{"compound": "ordered Ge0.875Sn0.125", "space_group": "Amm2", "method": "r²SCAN+D3(BJ)", "remark": "doubtful", "electronic density of states near the Fermi level (within about 0.2 eV) [states/eV per atom]": 0.015}